DFT results

BaNiSiGe (Pm) by r2SCAN meta-GGA (remark: doubtful: the reference from which the result counts may be unsound) -> ΔH_mix relative to BaNiGe2 (Cmcm) and BaNiSi2 (Cmcm) 4.750 meV atom⁻¹
Ba4Ni4SiGe7 (Cm) by PET-OMat-S (machine-learned potential) (remark: doubtful: the reference from which the result counts may be unsound) -> ΔH_mix relative to BaNiGe2 (Cmcm) and BaNiSi2 (Cmcm) 4.981 meV atom⁻¹